Relaxed structures from a DFT study of interstitial As at the Lomer edge dislocation in Si (Fd-3m)

They can include metastable forms and reference structures, such as a clean host or a free molecule. Learned potentials proposed many of the starting structures, and made any amorphous part.

The defect in the dipole's cell (AsSi560, net moment 1 μB), relaxed in r2SCAN:
561
Lattice="19.118 -19.3038 -1.9265 19.1181 19.3038 1.9234 0 0 15.3992" pbc="T T T"
Si 19.209 -17.246 0.001
Si 21.223 -15.863 -0.001
Si 17.395 -15.844 -0.001
Si 15.89 -11.692 -0.004
Si 19.629 -11.741 -0.002
Si 23.471 -11.728 -0.002
Si 12.127 -11.566 -0.002
Si 25.451 -10.362 -0.002
Si 10.197 -10.298 -0.001
Si 14.049 -10.301 -0.002
Si 17.779 -10.327 -0.003
Si 21.551 -10.345 -0.002
Si 8.281 -6.476 0
Si 12.117 -6.477 -0.001
Si 15.824 -6.315 0
Si 19.524 -6.196 -0.001
Si 23.393 -6.164 -0.001
Si 31.349 -6.089 0.028
Si 27.373 -6.023 -0.018
Si 10.199 -5.24 0
Si 6.502 -5.025 0
Si 13.898 -5.026 -0.001
Si 17.571 -4.816 -0.002
Si 21.383 -4.801 -0.003
Si 33.401 -4.756 0.007
Si 25.285 -4.734 0.004
Si 29.412 -4.647 0.039
Si 9.004 -1.246 0
Si 11.383 -1.247 0
Si 5.424 -0.763 0.001
Si 14.959 -0.763 0
Si 1.561 -0.706 0.002
Si 18.812 -0.702 0.002
Si 35.936 -0.665 0.002
Si 22.66 -0.65 0.008
Si 32.002 -0.567 -0.01
Si 26.428 -0.39 0.084
Si 18.858 -18.592 1.924
Si 17.582 -14.488 1.924
Si 21.4 -14.493 1.924
Si 19.533 -13.108 1.923
Si 23.399 -13.13 1.923
Si 15.822 -13.004 1.922
Si 10.199 -9.018 1.924
Si 14.05 -9.017 1.924
Si 17.78 -8.991 1.923
Si 21.55 -8.955 1.923
Si 25.454 -8.923 1.92
Si 29.321 -8.92 1.922
Si 8.269 -7.75 1.925
Si 12.128 -7.751 1.924
Si 15.892 -7.628 1.924
Si 19.622 -7.565 1.923
Si 23.466 -7.566 1.924
Si 27.384 -7.468 1.917
Si 10.195 -3.994 1.924
Si 6.588 -3.724 1.925
Si 13.802 -3.725 1.925
Si 17.378 -3.46 1.924
Si 21.198 -3.433 1.924
Si 25.139 -3.332 1.923
Si 33.487 -3.346 1.923
Si 29.322 -3.092 1.895
Si 8.508 -2.478 1.924
Si 11.883 -2.479 1.925
Si 4.996 -2.097 1.925
Si 15.393 -2.097 1.923
Si 19.181 -2.048 1.924
Si 23.031 -2.01 1.923
Si 35.589 -2.02 1.924
Si 27.008 -1.865 1.894
Si 31.59 -1.9 1.919
Si 7.942 1.899 1.925
Si 12.44 1.898 1.925
Si 3.946 2.025 1.926
Si 16.432 2.027 1.926
Si 20.282 2.067 1.929
Si 34.529 2.096 1.922
Si 30.995 2.447 1.907
Si 27.605 2.485 1.924
Si 10.191 3.116 1.925
Si 6.049 3.348 1.925
Si 14.331 3.348 1.926
Si 18.27 3.444 1.926
Si 22.06 3.513 1.946
Si 25.684 3.735 1.93
Si 32.914 3.703 1.918
Si 29.313 3.978 1.919
Si 8.26 7.49 1.924
Si 12.133 7.486 1.925
Si 16.04 7.569 1.926
Si 19.874 7.574 1.927
Si 23.613 7.626 1.924
Si 27.383 7.742 1.922
Si 10.199 8.931 1.925
Si 14.065 8.93 1.927
Si 17.955 8.962 1.927
Si 21.725 8.987 1.924
Si 25.461 9.007 1.924
Si 23.695 12.989 1.924
Si 16.154 13.119 1.934
Si 20.001 13.104 1.927
Si 18.147 14.495 1.926
Si 21.949 14.487 1.924
Si 24.025 2.174 1.975
Si 19.205 -17.248 3.848
Si 21.221 -15.864 3.848
Si 17.392 -15.845 3.848
Si 15.891 -11.692 3.849
Si 19.629 -11.741 3.848
Si 23.473 -11.726 3.847
Si 12.128 -11.566 3.849
Si 25.452 -10.358 3.847
Si 10.2 -10.296 3.85
Si 14.05 -10.301 3.849
Si 17.779 -10.327 3.849
Si 21.55 -10.344 3.848
Si 8.278 -6.475 3.85
Si 12.116 -6.476 3.849
Si 15.824 -6.315 3.849
Si 19.524 -6.197 3.848
Si 23.391 -6.162 3.848
Si 27.351 -6.021 3.843
Si 31.28 -6.027 3.844
Si 10.197 -5.24 3.849
Si 6.496 -5.025 3.85
Si 13.897 -5.026 3.849
Si 17.572 -4.817 3.848
Si 21.386 -4.805 3.848
Si 25.281 -4.732 3.846
Si 33.348 -4.74 3.848
Si 29.311 -4.553 3.834
Si 9.004 -1.245 3.849
Si 11.385 -1.246 3.85
Si 14.968 -0.764 3.849
Si 18.835 -0.706 3.849
Si 22.705 -0.659 3.85
Si 35.913 -0.666 3.848
Si 26.646 -0.534 3.841
Si 31.965 -0.547 3.846
Si 7.55 0.547 3.849
Si 12.836 0.547 3.849
Si 16.772 0.672 3.849
Si 20.642 0.718 3.848
Si 24.504 0.784 3.85
Si 34.101 0.763 3.846
Si 28.112 1.247 3.844
Si 30.497 1.235 3.845
Si 10.192 4.577 3.85
Si 6.173 4.746 3.849
Si 33.013 5.008 3.843
Si 29.315 5.227 3.844
Si 8.233 6.043 3.85
Si 27.396 6.469 3.848
Si 31.234 6.464 3.847
Si 21.733 10.32 3.85
Si 25.465 10.291 3.849
Si 23.623 11.679 3.85
Si 22.13 15.844 3.849
Si 20.323 17.253 3.849
Si 5.417 -0.764 3.85
Si 1.549 -0.708 3.851
Si 3.611 0.67 3.85
Si 14.211 4.745 3.851
Si 18.102 4.814 3.852
Si 21.899 4.85 3.867
Si 25.604 5.033 3.852
Si 12.152 6.04 3.851
Si 16.104 6.17 3.852
Si 19.954 6.218 3.858
Si 23.674 6.318 3.852
Si 14.083 10.35 3.863
Si 17.967 10.347 3.853
Si 16.056 11.726 3.858
Si 19.892 11.74 3.852
Si 12.168 11.791 3.871
Si 18.31 15.868 3.85
Si 18.858 -18.592 5.773
Si 17.582 -14.489 5.773
Si 21.4 -14.492 5.772
Si 19.533 -13.108 5.772
Si 23.4 -13.129 5.772
Si 15.822 -13.004 5.775
Si 10.197 -9.017 5.775
Si 14.049 -9.017 5.774
Si 17.779 -8.991 5.774
Si 21.549 -8.954 5.773
Si 25.45 -8.923 5.772
Si 29.313 -8.915 5.772
Si 12.127 -7.751 5.774
Si 8.267 -7.75 5.775
Si 15.891 -7.628 5.774
Si 19.622 -7.565 5.773
Si 23.465 -7.564 5.773
Si 27.377 -7.468 5.772
Si 10.195 -3.994 5.774
Si 6.587 -3.723 5.774
Si 13.804 -3.725 5.774
Si 17.382 -3.46 5.773
Si 21.206 -3.433 5.773
Si 25.155 -3.335 5.772
Si 33.471 -3.342 5.773
Si 29.312 -3.101 5.772
Si 8.507 -2.478 5.774
Si 11.883 -2.479 5.774
Si 4.992 -2.098 5.775
Si 15.396 -2.098 5.773
Si 19.188 -2.05 5.773
Si 23.045 -2.015 5.773
Si 35.577 -2.02 5.772
Si 27.046 -1.883 5.773
Si 31.574 -1.895 5.772
Si 7.941 1.898 5.774
Si 12.443 1.897 5.774
Si 3.944 2.024 5.774
Si 16.44 2.025 5.774
Si 20.296 2.06 5.773
Si 24.089 2.112 5.773
Si 34.524 2.096 5.772
Si 27.617 2.476 5.772
Si 30.997 2.466 5.773
Si 10.191 3.115 5.774
Si 6.047 3.347 5.774
Si 14.335 3.345 5.774
Si 18.281 3.44 5.773
Si 22.1 3.473 5.773
Si 25.697 3.725 5.772
Si 32.919 3.711 5.772
Si 29.312 3.985 5.772
Si 8.258 7.492 5.774
Si 12.13 7.489 5.776
Si 16.04 7.567 5.78
Si 19.867 7.583 5.776
Si 23.614 7.631 5.774
Si 27.388 7.743 5.773
Si 10.195 8.936 5.775
Si 14.065 8.926 5.784
Si 17.95 8.966 5.778
Si 21.724 8.989 5.775
Si 25.464 9.008 5.774
Si 23.687 12.992 5.773
Si 16.121 13.137 5.776
Si 19.985 13.11 5.774
Si 18.122 14.498 5.774
Si 21.937 14.488 5.774
Si 19.209 -17.246 7.696
Si 21.223 -15.863 7.696
Si 17.395 -15.844 7.697
Si 15.889 -11.692 7.701
Si 19.628 -11.742 7.698
Si 23.472 -11.726 7.698
Si 12.127 -11.566 7.7
Si 25.451 -10.359 7.698
Si 10.197 -10.298 7.699
Si 14.049 -10.301 7.699
Si 17.778 -10.327 7.699
Si 21.55 -10.345 7.697
Si 8.278 -6.475 7.699
Si 12.116 -6.476 7.699
Si 15.824 -6.315 7.698
Si 19.525 -6.196 7.697
Si 23.391 -6.162 7.697
Si 27.351 -6.021 7.701
Si 31.28 -6.027 7.701
Si 10.197 -5.24 7.699
Si 6.496 -5.025 7.699
Si 13.897 -5.026 7.698
Si 17.572 -4.817 7.698
Si 21.386 -4.804 7.698
Si 25.282 -4.732 7.699
Si 33.348 -4.74 7.697
Si 29.311 -4.553 7.71
Si 9.004 -1.245 7.698
Si 11.384 -1.246 7.699
Si 5.417 -0.764 7.699
Si 14.968 -0.764 7.697
Si 1.549 -0.708 7.699
Si 18.836 -0.706 7.697
Si 22.705 -0.659 7.696
Si 35.912 -0.666 7.695
Si 26.646 -0.534 7.704
Si 31.965 -0.547 7.699
Si 7.55 0.547 7.699
Si 12.836 0.547 7.698
Si 3.611 0.67 7.699
Si 16.773 0.672 7.698
Si 20.642 0.718 7.697
Si 24.504 0.783 7.696
Si 34.101 0.763 7.697
Si 28.112 1.247 7.701
Si 30.497 1.235 7.7
Si 10.191 4.577 7.698
Si 6.172 4.746 7.698
Si 14.211 4.744 7.698
Si 18.105 4.808 7.696
Si 21.901 4.849 7.68
Si 25.605 5.032 7.693
Si 33.013 5.008 7.701
Si 29.315 5.227 7.701
Si 8.232 6.043 7.698
Si 12.151 6.04 7.698
Si 16.109 6.162 7.698
Si 19.957 6.214 7.69
Si 23.676 6.316 7.694
Si 27.397 6.468 7.698
Si 31.234 6.463 7.698
Si 21.727 10.323 7.698
Si 25.462 10.292 7.698
Si 14.06 10.376 7.699
Si 17.956 10.355 7.7
Si 16.041 11.738 7.7
Si 19.884 11.744 7.699
Si 23.619 11.68 7.698
Si 12.132 11.833 7.699
Si 22.125 15.844 7.698
Si 18.3 15.869 7.699
Si 20.317 17.252 7.698
Si 18.87 -18.589 9.62
Si 17.581 -14.489 9.623
Si 21.399 -14.493 9.622
Si 19.532 -13.109 9.623
Si 23.398 -13.131 9.622
Si 15.818 -13.007 9.626
Si 10.198 -9.018 9.624
Si 14.05 -9.016 9.623
Si 17.78 -8.99 9.623
Si 21.55 -8.955 9.622
Si 25.454 -8.923 9.625
Si 29.322 -8.921 9.622
Si 8.268 -7.751 9.623
Si 12.128 -7.752 9.623
Si 15.892 -7.628 9.623
Si 19.623 -7.564 9.622
Si 23.466 -7.566 9.621
Si 27.384 -7.468 9.627
Si 10.195 -3.994 9.624
Si 6.588 -3.724 9.623
Si 13.802 -3.725 9.623
Si 17.378 -3.46 9.622
Si 21.198 -3.433 9.622
Si 25.139 -3.332 9.622
Si 33.487 -3.346 9.621
Si 8.508 -2.478 9.623
Si 11.883 -2.479 9.624
Si 4.996 -2.097 9.624
Si 15.393 -2.096 9.623
Si 19.181 -2.048 9.623
Si 23.031 -2.01 9.623
Si 35.589 -2.02 9.62
Si 31.59 -1.9 9.626
Si 7.942 1.898 9.623
Si 12.439 1.898 9.623
Si 3.946 2.025 9.623
Si 16.432 2.027 9.621
Si 20.283 2.065 9.619
Si 34.53 2.096 9.621
Si 24.026 2.173 9.571
Si 30.995 2.447 9.639
Si 27.605 2.484 9.621
Si 10.19 3.115 9.623
Si 6.049 3.348 9.623
Si 14.331 3.347 9.623
Si 18.272 3.441 9.622
Si 22.06 3.512 9.601
Si 25.685 3.734 9.616
Si 32.914 3.703 9.627
Si 29.313 3.978 9.626
Si 8.258 7.491 9.623
Si 12.13 7.488 9.622
Si 16.042 7.566 9.617
Si 19.875 7.572 9.618
Si 23.614 7.625 9.621
Si 27.383 7.742 9.623
Si 10.195 8.935 9.623
Si 14.066 8.926 9.613
Si 17.956 8.959 9.618
Si 21.726 8.985 9.62
Si 25.461 9.007 9.621
Si 23.687 12.992 9.622
Si 16.12 13.138 9.623
Si 19.985 13.11 9.623
Si 18.122 14.498 9.623
Si 21.937 14.487 9.623
Si 29.322 -3.092 9.65
Si 27.008 -1.866 9.652
Si 19.206 -17.247 11.548
Si 21.221 -15.864 11.547
Si 17.392 -15.845 11.548
Si 15.891 -11.69 11.548
Si 19.629 -11.741 11.548
Si 23.471 -11.728 11.547
Si 12.126 -11.565 11.548
Si 25.451 -10.362 11.547
Si 10.196 -10.298 11.549
Si 14.049 -10.301 11.548
Si 17.78 -10.326 11.548
Si 21.551 -10.345 11.547
Si 8.281 -6.477 11.548
Si 12.117 -6.477 11.548
Si 15.824 -6.315 11.547
Si 19.525 -6.196 11.547
Si 23.394 -6.164 11.546
Si 31.35 -6.09 11.517
Si 10.199 -5.24 11.548
Si 6.501 -5.026 11.548
Si 13.898 -5.026 11.548
Si 17.571 -4.816 11.548
Si 21.384 -4.801 11.548
Si 33.402 -4.757 11.538
Si 25.286 -4.734 11.541
Si 29.413 -4.648 11.505
Si 9.004 -1.246 11.548
Si 11.383 -1.247 11.548
Si 5.423 -0.763 11.548
Si 14.959 -0.763 11.547
Si 1.561 -0.706 11.547
Si 18.813 -0.702 11.545
Si 22.661 -0.651 11.539
Si 35.935 -0.665 11.541
Si 26.427 -0.39 11.463
Si 7.553 0.548 11.548
Si 12.83 0.548 11.548
Si 3.618 0.672 11.548
Si 16.759 0.675 11.547
Si 20.614 0.723 11.547
Si 34.117 0.761 11.545
Si 24.376 0.884 11.491
Si 28.081 1.237 11.542
Si 10.191 4.577 11.548
Si 6.172 4.746 11.548
Si 14.211 4.744 11.547
Si 18.1 4.813 11.546
Si 21.902 4.844 11.543
Si 25.6 5.027 11.546
Si 29.31 5.228 11.548
Si 8.232 6.043 11.548
Si 12.152 6.04 11.547
Si 16.103 6.17 11.546
Si 19.957 6.213 11.546
Si 23.674 6.316 11.547
Si 27.391 6.466 11.547
Si 31.231 6.462 11.548
Si 14.084 10.349 11.534
Si 17.97 10.344 11.543
Si 21.733 10.318 11.545
Si 25.464 10.29 11.546
Si 16.058 11.724 11.539
Si 19.892 11.739 11.545
Si 23.622 11.678 11.546
Si 12.169 11.791 11.526
Si 22.13 15.844 11.547
Si 18.31 15.868 11.547
Si 20.323 17.253 11.547
Si 27.374 -6.024 11.562
Si 32.002 -0.567 11.554
Si 30.477 1.187 11.551
Si 33.007 5.004 11.552
Si 18.87 -18.589 13.476
Si 17.581 -14.489 13.472
Si 21.399 -14.494 13.472
Si 19.532 -13.109 13.472
Si 23.399 -13.131 13.472
Si 15.818 -13.007 13.47
Si 10.198 -9.017 13.473
Si 14.05 -9.016 13.473
Si 17.781 -8.989 13.473
Si 21.551 -8.953 13.472
Si 25.452 -8.928 13.472
Si 29.326 -8.925 13.472
Si 8.268 -7.75 13.474
Si 12.128 -7.751 13.473
Si 15.892 -7.627 13.473
Si 19.624 -7.563 13.472
Si 23.469 -7.565 13.472
Si 27.386 -7.484 13.472
Si 10.198 -3.996 13.474
Si 6.6 -3.727 13.474
Si 13.797 -3.726 13.473
Si 17.358 -3.461 13.473
Si 21.146 -3.431 13.473
Si 25.002 -3.372 13.472
Si 29.884 -3.386 13.471
Si 33.707 -3.393 13.472
Si 8.514 -2.479 13.473
Si 11.881 -2.478 13.474
Si 5.015 -2.097 13.474
Si 15.381 -2.096 13.473
Si 19.15 -2.044 13.473
Si 22.959 -2.005 13.473
Si 31.877 -1.989 13.472
Si 35.707 -2.025 13.471
Si 26.474 -1.587 13.473
As 28.774 -1.369 13.469
Si 7.942 1.899 13.474
Si 12.438 1.898 13.473
Si 3.945 2.025 13.474
Si 16.43 2.028 13.473
Si 20.279 2.068 13.473
Si 34.525 2.095 13.471
Si 24.036 2.155 13.473
Si 30.971 2.437 13.473
Si 27.605 2.476 13.472
Si 10.19 3.116 13.473
Si 6.048 3.347 13.473
Si 14.33 3.348 13.473
Si 18.269 3.446 13.473
Si 22.068 3.501 13.473
Si 25.685 3.726 13.472
Si 32.899 3.69 13.472
Si 29.303 3.98 13.472
Si 8.26 7.49 13.473
Si 12.133 7.486 13.473
Si 16.04 7.569 13.473
Si 19.873 7.574 13.473
Si 23.612 7.626 13.472
Si 27.382 7.741 13.472
Si 10.199 8.931 13.472
Si 14.065 8.93 13.471
Si 17.955 8.962 13.472
Si 21.724 8.987 13.472
Si 25.46 9.007 13.472
Si 23.695 12.989 13.471
Si 16.155 13.118 13.463
Si 20.002 13.103 13.469
Si 18.147 14.494 13.47
Si 21.949 14.487 13.472
Si 7.553 0.548 15.399
Si 12.83 0.549 15.399
Si 3.618 0.672 15.4
Si 16.759 0.676 15.399
Si 20.612 0.724 15.4
Si 34.117 0.761 15.398
Si 28.08 1.238 15.402
Si 30.476 1.187 15.393
Si 10.192 4.577 15.399
Si 6.173 4.745 15.399
Si 14.211 4.744 15.399
Si 18.101 4.814 15.399
Si 21.902 4.845 15.403
Si 25.6 5.027 15.398
Si 33.008 5.004 15.391
Si 29.31 5.228 15.396
Si 8.233 6.042 15.399
Si 12.153 6.04 15.399
Si 16.104 6.17 15.399
Si 19.957 6.214 15.4
Si 23.674 6.316 15.398
Si 27.391 6.466 15.397
Si 31.231 6.462 15.396
Si 17.967 10.347 15.399
Si 21.732 10.32 15.398
Si 25.463 10.29 15.398
Si 14.078 10.359 15.399
Si 16.055 11.731 15.399
Si 19.891 11.742 15.398
Si 23.622 11.679 15.397
Si 12.159 11.806 15.399
Si 22.163 15.84 15.398
Si 18.392 15.855 15.398
Si 20.37 17.252 15.398
Si 24.376 0.883 15.455
